Computed values

Formula; Symmetry; System; Functional; Result
orthorhombic W₂TiMoSe₈; Pmm2, orthorhombic; +2% biaxial strain parallel to (010), zero out-of-plane strain; r2SCAN+D3(BJ); "mean distance to the nearest neighbour 2.544 Å; shortest distance from W to its first shell of neighbours 2.534 Å; longest distance from W to its first shell of neighbours 2.550 Å"
HfTeSe; -; nanosheet; PBEsol; "mean distance to the nearest neighbour 2.719 Å; height between the outermost atoms 3.337 Å; lattice constant a 3.794 Å; mean distance from the Te site to its 3 nearest neighbours 2.874 Å"